Simulation summary

orthorhombic BiScO₄ (Cmmm) was studied in HSE06, where its cell volume per atom equals 13 Å3/atom.

Within strained cells' stresses (r²SCAN+rVV10), tetragonal ZnBe₃Te₄ (I4̄2m) (temperature: 600, bands: hse06, carriers: electrons, doping: 19) is found to have a P-wave modulus (AMSET input) of 108 GPa.